Calculated properties

Compound & Case & Functional & Remark & Standard Gibbs energy difference (products − reactants) at 25 °C [kJ/mol] \\
\hline
the aqueous conversion of [Ni(C7H4O3)(H2O)4] (octahedral, triplet, ligand bound by 1 carboxyl O and 1 phenolic O) to [Ni(C7H4O3)(H2O)3] (square pyramidal, triplet, ligand bound by 1 carboxyl O and 1 phenolic O) & balanced by liquid water; ligand, in any protonation state: salicylate & LC-ωPBE-D3(BJ)/SMD//B3LYP-D4 with no outer waters & not checked against measurements & 12.1 \\
aqueous conversion of [In(C4H4O5)(H2O)3]⁺ (octahedral, singlet, ligand bound by 1 alcohol OH and 2 carboxyl O, protonated at coordinated alcohol O) to [In(C4H5O5)(OH)(H2O)4]⁺ (octahedral, singlet, ligand bound by 1 carboxyl O, protonated at alcohol O and carboxyl O) & balanced by liquid water; ligand, in any protonation state: L-malate & ωB97M-V/SMD//B3LYP-D4 with 12 explicit outer waters and a learned potential's vibrations & not checked against measurements; unsure by about 10 kJ/mol & 28.0 \\
aqueous conversion of [Ni(C3H4N2)(OH)(H2O)4]⁺ (octahedral, triplet, ligand bound by 1 ring N, protonated at ring N) to [Ni(C3H4N2)(OH)(H2O)3]⁺ (square pyramidal, triplet, ligand bound by 1 ring N, protonated at ring N) & balanced by liquid water; ligand, in any protonation state: pyrazole & ωB97M-V/SMD//B3LYP-D4 with no outer waters & not checked against measurements & 18.5 \\
aqueous conversion of [Zn(CHN4)(H2O)5]⁺ (octahedral, singlet, ligand bound by 1 ring N) to [Zn(CHN4)(H2O)4]⁺ (trigonal bipyramidal, singlet, ligand bound by 1 ring N) & balanced by liquid water; ligand, in any protonation state: tetrazolate & LC-ωPBE-D3(BJ)/SMD//B3LYP-D4 with no outer waters & not checked against measurements & -2.1 \\
aqueous conversion of [Zn(HCO3)(OH)(H2O)3] (trigonal bipyramidal, singlet, ligand bound by 1 O, protonated at O) to [Zn(CO3)(H2O)3] (trigonal bipyramidal, singlet, ligand bound by 2 O) & balanced by liquid water; ligand, in any protonation state: carbonate & ωB97M-V/SMD//B3LYP-D4 with no outer waters & not checked against measurements & 0.4 \\
the aqueous conversion of [RuO2F(OH)2]⁻ (trigonal bipyramidal, singlet) to [RuO2F(OH)2]⁻ (trigonal bipyramidal, triplet) & - & PBE0-D3(BJ)/SMD//B3LYP-D4 with no outer waters & not checked against measurements; a closed shell was kept, though an open one is lower & -8.7 \\
aqueous conversion of [Sn(HPO4)(OH)4(H2O)]²⁻ (octahedral, singlet, ligand bound by 1 phosphoryl O, protonated at phosphoryl O) to [Sn(H2PO4)(OH)5]²⁻ (octahedral, singlet, ligand bound by 1 phosphoryl O, protonated at phosphoryl O ×2) & balanced by liquid water; ligand, in any protonation state: phosphate & ωB97M-V/SMD//B3LYP-D4 with 12 explicit outer waters and a learned potential's vibrations & not checked against measurements; unsure by about 10 kJ/mol & 29.0 \\
aqueous conversion of [WO2(C6H5O7)(OH)]²⁻ (distorted octahedral, singlet, ligand bound by 1 alcohol O and 2 carboxyl O, protonated at carboxyl O) to [WO2(C6H5O7)(OH)(H2O)]²⁻ (octahedral, singlet, ligand bound by 1 alcohol O and 1 carboxyl O, protonated at carboxyl O) & balanced by liquid water; ligand, in any protonation state: citrate & ωB97M-V/SMD//B3LYP-D4 with no outer waters & not checked against measurements & 28.9 \\
aqueous conversion of [Sc(C2O4)(H2O)5]⁺ (capped trigonal prismatic, singlet, ligand bound by 2 carboxyl O) to [Sc(C2O4)(H2O)6]⁺ (square antiprismatic, singlet, ligand bound by 2 carboxyl O) & balanced by liquid water; ligand, in any protonation state: oxalate & r²SCAN-D4/SMD//B3LYP-D4 with no outer waters & not checked against measurements & 8.8 \\
aqueous conversion of [Ni(NO2)(H2O)4]⁺ (distorted octahedral, triplet, ligand bound by 2 O) to [Ni(NO2)(H2O)5]⁺ (octahedral, triplet, ligand bound by 1 N) & balanced by liquid water; ligand, in any protonation state: nitrite & ωB97M-V/SMD//B3LYP-D4 with no outer waters & not checked against measurements & 3.6 \\
aqueous conversion of [Hf(OH)(H2O)7]³⁺ (dodecahedral, singlet) to [Hf(OH)(H2O)6]³⁺ (pentagonal bipyramidal, singlet) & water in the balanced reaction taken as liquid & PBE0-D3(BJ)/SMD//B3LYP-D4 with no outer waters & not checked against measurements & 0.0 \\
the aqueous conversion of [Hg(C2O4)(H2O)3] (trigonal bipyramidal, singlet, ligand bound by 2 carboxyl O) to [Hg(C2HO4)(OH)(H2O)2] (seesaw, singlet, ligand bound by 1 carboxyl O, protonated at carboxyl O) & balanced by liquid water; ligand, in any protonation state: oxalate & ωB97M-V/SMD//B3LYP-D4 with 12 explicit outer waters and a learned potential's vibrations & not checked against measurements; unsure by about 10 kJ/mol & 33.0 \\
the aqueous conversion of [NiCl2(H2O)4] (octahedral, triplet) to [NiCl2(H2O)3] (square pyramidal, triplet) & balanced by liquid water & ωB97M-V/SMD//B3LYP-D4 with no outer waters & not checked against measurements & 17.0 \\
aqueous conversion of [Cr(OH)4(H2O)2]⁻ (octahedral, quartet) to [Cr(OH)4(H2O)]⁻ (square pyramidal, quartet) & water in the balanced reaction taken as liquid & LC-ωPBE-D3(BJ)/SMD//B3LYP-D4 with no outer waters & not checked against measurements & 16.3 \\
aqueous conversion of [In(HS)(H2O)5]²⁺ (distorted octahedral, singlet) to [In(HS)(H2O)4]²⁺ (trigonal bipyramidal, singlet) & balanced by liquid water; ligand, in any protonation state: sulfide & LC-ωPBE-D3(BJ)/SMD//B3LYP-D4 with no outer waters & not checked against measurements & 17.9 \\
aqueous conversion of [Hf(C2O4)(OH)2(H2O)3] (pentagonal bipyramidal, singlet, ligand bound by 2 carboxyl O) to [Hf(C2O4)(OH)2(H2O)2] (octahedral, singlet, ligand bound by 2 carboxyl O) & balanced by liquid water; ligand, in any protonation state: oxalate & PBE0-D3(BJ)/SMD//B3LYP-D4 with no outer waters & not checked against measurements & -6.5 \\
aqueous conversion of [Y(C6H5O7)(H2O)5] (dodecahedral, singlet, ligand bound by 1 alcohol OH and 2 carboxyl O, protonated at coordinated alcohol O) to [Y(C6H5O7)(H2O)4] (capped trigonal prismatic, singlet, ligand bound by 1 alcohol OH and 2 carboxyl O, protonated at coordinated alcohol O) & balanced by liquid water; ligand, in any protonation state: citrate & r²SCAN-D4/SMD//B3LYP-D4 with no outer waters & not checked against measurements & 14.9 \\
the aqueous conversion of [Si(C7H4O3)(OH)3]⁻ (trigonal bipyramidal, singlet, ligand bound by 1 carboxyl O and 1 phenolic O) to [Si(C7H5O3)(OH)4]⁻ (trigonal bipyramidal, singlet, ligand bound by 1 phenolic O, protonated at carboxyl O) & balanced by liquid water; ligand, in any protonation state: salicylate & LC-ωPBE-D3(BJ)/SMD//B3LYP-D4 with no outer waters & not checked against measurements & 33.5 \\
aqueous conversion of [Ag(C2O4)(H2O)2]⁻ (roughly tetrahedral, singlet, ligand bound by 2 carboxyl O) to [Ag(C2O4)(H2O)]⁻ (trigonal planar, singlet, ligand bound by 2 carboxyl O) & balanced by liquid water; ligand, in any protonation state: oxalate & r²SCAN-D4/SMD//B3LYP-D4 with no outer waters & not checked against measurements & -2.9 \\
aqueous conversion of [Ru(C6H5O2)(H2O)4]²⁺ (octahedral, doublet, ligand bound by 1 phenolic O and 1 phenolic OH, protonated at coordinated phenolic O) to [Ru(C6H6O2)(OH)(H2O)4]²⁺ (octahedral, doublet, ligand bound by 1 phenolic OH, protonated at coordinated phenolic O and phenolic O) & balanced by liquid water; ligand, in any protonation state: catecholate & LC-ωPBE-D3(BJ)/SMD//B3LYP-D4 with no outer waters & not checked against measurements & 43.1 \\
aqueous conversion of [Co(C2H4O7P2)(H2O)4]²⁻ (octahedral, quartet, ligand bound by 2 phosphoryl O, protonated at alcohol O) to [Co(C2H5O7P2)(OH)(H2O)]²⁻ (tetrahedral, quartet, ligand bound by 2 phosphoryl O, protonated at alcohol O and phosphoryl O) & balanced by liquid water; ligand, in any protonation state: 1-hydroxyethane-1,1-diphosphonate & ωB97M-V/SMD//B3LYP-D4 with no outer waters & not checked against measurements & 11.0 \\
aqueous conversion of [Ta(HPO4)(OH)4(H2O)]⁻ (octahedral, singlet, ligand bound by 1 phosphoryl O, protonated at phosphoryl O) to [Ta(H2PO4)(OH)5]⁻ (octahedral, singlet, ligand bound by 1 phosphoryl O, protonated at phosphoryl O ×2) & balanced by liquid water; ligand, in any protonation state: phosphate & LC-ωPBE-D3(BJ)/SMD//B3LYP-D4 with no outer waters & not checked against measurements & 3.4 \\
aqueous conversion of [RuF(OH)4(H2O)]²⁻ (octahedral, doublet) to [RuF(OH)4]²⁻ (square pyramidal, quartet) & water in the balanced reaction taken as liquid & ωB97M-V/SMD//B3LYP-D4 with no outer waters & not checked against measurements & 35.7 \\
the aqueous conversion of [B(C3H3O4)(OH)2(H2O)] (tetrahedral, singlet, ligand bound by 1 carboxyl O, protonated at carboxyl O) to [B(C3H2O4)(OH)] (trigonal planar, singlet, ligand bound by 2 carboxyl O) & balanced by liquid water; ligand, in any protonation state: malonate & r²SCAN-D4/SMD//B3LYP-D4 with no outer waters & not checked against measurements & -4.2 \\
aqueous conversion of [HfCl2(H2O)5]²⁺ (distorted pentagonal bipyramidal, singlet) to [HfCl2(H2O)6]²⁺ (dodecahedral, singlet) & water in the balanced reaction taken as liquid & PBE0-D3(BJ)/SMD//B3LYP-D4 with no outer waters & not checked against measurements & 4.3 \\
aqueous conversion of [Zn(NO3)(H2O)5]⁺ (octahedral, singlet, ligand bound by 1 O) to [Zn(NO3)(H2O)4]⁺ (trigonal bipyramidal, singlet, ligand bound by 1 O) & balanced by liquid water; ligand, in any protonation state: nitrate & LC-ωPBE-D3(BJ)/SMD//B3LYP-D4 with no outer waters & not checked against measurements & 5.0 \\
the aqueous conversion of [Fe(HP2O7)(OH)(H2O)3]⁻ (octahedral, sextet, ligand bound by 2 phosphoryl O, protonated at phosphoryl O) to [Fe(P2O7)(H2O)4]⁻ (octahedral, sextet, ligand bound by 2 phosphoryl O) & balanced by liquid water; ligand, in any protonation state: pyrophosphate & r²SCAN-D4/SMD//B3LYP-D4 with no outer waters & not checked against measurements & 2.5 \\
aqueous conversion of [Mn(C3H4N2)(OH)(H2O)4]⁺ (distorted octahedral, sextet, ligand bound by 1 ring N, protonated at ring N) to [Mn(C3H4N2)(OH)(H2O)3]⁺ (trigonal bipyramidal, sextet, ligand bound by 1 ring N, protonated at ring N) & balanced by liquid water; ligand, in any protonation state: imidazole & r²SCAN-D4/SMD//B3LYP-D4 with no outer waters & not checked against measurements & -4.8 \\
aqueous conversion of [Cu(C6H4NO2)(H2O)4]⁺ (octahedral, doublet, ligand bound by 1 carboxyl O and 1 ring N) to [Cu(C6H4NO2)(H2O)3]⁺ (square pyramidal, doublet, ligand bound by 1 carboxyl O and 1 ring N) & balanced by liquid water; ligand, in any protonation state: picolinate & ωB97M-V/SMD//B3LYP-D4 with no outer waters & not checked against measurements & -2.4 \\
aqueous conversion of [Zn(C6H6O7)(H2O)3] (octahedral, singlet, ligand bound by 1 alcohol OH and 2 carboxyl O, protonated at carboxyl O and coordinated alcohol O) to [Zn(C6H6O7)(H2O)4] (octahedral, singlet, ligand bound by 1 alcohol OH and 1 carboxyl O, protonated at carboxyl O and coordinated alcohol O) & balanced by liquid water; ligand, in any protonation state: citrate & r²SCAN-D4/SMD//B3LYP-D4 with no outer waters & not checked against measurements & 4.0 \\
aqueous conversion of [Ru(C2H7O7P2)(H2O)5]²⁺ (octahedral, doublet, ligand bound by 1 phosphoryl O, protonated at alcohol O and phosphoryl O ×3) to [Ru(C2H7O7P2)(H2O)4]²⁺ (octahedral, doublet, ligand bound by 2 phosphoryl O, protonated at alcohol O and phosphoryl O ×3) & balanced by liquid water; ligand, in any protonation state: 1-hydroxyethane-1,1-diphosphonate & r²SCAN-D4/SMD//B3LYP-D4 with no outer waters & not checked against measurements & -0.4 \\
the aqueous conversion of [Sn(SO4)(H2O)3] (distorted seesaw, singlet, ligand bound by 1 sulfuryl O) to [Sn(SO4)(H2O)2] (trigonal pyramidal, singlet, ligand bound by 1 sulfuryl O) & balanced by liquid water; ligand, in any protonation state: sulfate & r²SCAN-D4/SMD//B3LYP-D4 with no outer waters & not checked against measurements & 2.9 \\